{"formula": "tribarium silicate", "sg": "I4/mcm, no. 140", "case": "point defect Va(Ba), Wyckoff site 8h, x = 0.18, y = 0.68, z = 0", "xc": "r2SCAN with HSE06 band edges", "remark": "further charges may be stable", "number of singly occupied orbitals in the -1 charge state": 1, "number of singly occupied orbitals in the -2 charge state": 0.00}
{"formula": "ordered In0.875Al0.125As", "sg": "F-43m, no. 216", "case": "point defect As(Al)", "xc": "r2SCAN+rVV10 with HSE06 band edges", "remark": "further charges may be stable", "number of singly occupied orbitals in the +2 charge state": 0.00, "number of singly occupied orbitals in the +1 charge state": 1, "number of singly occupied orbitals in the 0 charge state": 0.00}
{"formula": "copper zinc tin sulphide", "sg": "Pmn21, no. 31", "case": "point defect Va(Sn)", "xc": "r2SCAN with HSE06 band edges", "remark": "further charges may be stable", "number of singly occupied orbitals in the +2 charge state": 0.00, "number of singly occupied orbitals in the +1 charge state": 1, "number of singly occupied orbitals in the 0 charge state": 0.00, "number of singly occupied orbitals in the -2 charge state": 2}
{"formula": "BN", "sg": "F-43m", "case": "N vacancy", "xc": "r2SCAN with HSE06 band edges", "remark": "further charges may be stable", "number of singly occupied orbitals in the +3 charge state": 0.00, "number of singly occupied orbitals in the +2 charge state": 1, "number of singly occupied orbitals in the +1 charge state": 0.00, "number of singly occupied orbitals in the -3 charge state": 0.00}
{"formula": "Tl2(IO3)3", "sg": "P-1, no. 2", "case": "point defect N(O), on the 2i (0.47, 0.62, 0.81) site", "xc": "r2SCAN with HSE06 band edges", "remark": "further charges may be stable", "number of singly occupied orbitals in the +3 charge state": 0.00, "number of singly occupied orbitals in the +2 charge state": 1, "number of singly occupied orbitals in the -1 charge state": 0.00}
{"formula": "CaBi2O4", "sg": "C2/c", "case": "interstitial Bi", "xc": "r2SCAN with HSE06 band edges", "number of singly occupied orbitals in the +3 charge state": 0.00, "number of singly occupied orbitals in the +2 charge state": 1, "number of singly occupied orbitals in the +1 charge state": 0.00, "number of singly occupied orbitals in the -1 charge state": 0.00, "number of singly occupied orbitals in the -3 charge state": 0.00}
{"formula": "orthorhombic lanthanum scandium oxide", "sg": "Pnma, no. 62", "case": "point defect Zr(Sc)", "xc": "r2SCAN with HSE06 band edges", "remark": "further charges may be stable", "number of singly occupied orbitals in the +1 charge state": 0.00, "number of singly occupied orbitals in the 0 charge state": 1}
{"formula": "double perovskite Sr2CaMoO6", "case": "point defect La(Ca)", "xc": "r2SCAN with HSE06 band edges", "remark": "further charges may be stable", "number of singly occupied orbitals in the +2 charge state": 1, "number of singly occupied orbitals in the +1 charge state": 0.00, "number of singly occupied orbitals in the 0 charge state": 1}
{"formula": "ordered Mg0.5Cd0.5O", "sg": "R3m, no. 160", "case": "point defect Ni(Mg)", "xc": "r2SCAN with HSE06 band edges", "remark": "further charges may be stable", "number of singly occupied orbitals in the +1 charge state": 3, "number of singly occupied orbitals in the 0 charge state": 2}
{"formula": "Zn2Ti3O8", "sg": "P4332, no. 212", "case": "point defect Zn(i)", "xc": "r2SCAN with HSE06 band edges", "remark": "further charges may be stable", "number of singly occupied orbitals in the +2 charge state": 0.00, "number of singly occupied orbitals in the +1 charge state": 1}
{"formula": "α-PbO2-type titanium(IV) oxide", "case": "point defect Va(Ti)", "xc": "r2SCAN with HSE06 band edges", "number of singly occupied orbitals in the +2 charge state": 0.00, "number of singly occupied orbitals in the +1 charge state": 1, "number of singly occupied orbitals in the -4 charge state": 0.00}
{"formula": "Mg5ZnO6", "sg": "C2/m, no. 12", "case": "point defect H(i)", "xc": "r2SCAN with HSE06 band edges", "number of singly occupied orbitals in the +1 charge state": 0.00, "number of singly occupied orbitals in the 0 charge state": 1, "number of singly occupied orbitals in the -1 charge state": 0.00}